| Compound | Symmetry | Case | Method | Remark | Result |
|---|---|---|---|---|---|
| Ni2BiBr | P-4m2, tetragonal | - | PBEsol | - | density ρ 8.057 g/cc; mean nearest-neighbour (NN) spacing 2.433 Å; cell length a 3.449 Å; cell length c 7.039 Å; avg. NN distance at the Bi site (4 neighbors) 2.528 Å |
| Sr3Hf2ZrO9 | P-3m1 | - | PBE | doubtful | reciprocal of the direction-averaged inverse hole effective mass 1.206 mₑ |
| GaAlAsSb | R3m, rhombohedral | +1% axial strain in the [0001] direction | PBEsol | - | cell length a 4.163 Å; cell length c 20.69 Å; density ρ 4.707 g/cc; mean nearest-neighbour (NN) spacing 2.515 Å; shortest Sb–neighbor distance in the first coordination shell 2.596 Å; largest Sb–ligand distance in the first coordination shell 2.685 Å |
| Sc3InN4 | Pmmm | +4.5% shear strain between [100] and [010] | PBEsol0 | - | calculated energy band gap 2.33 eV |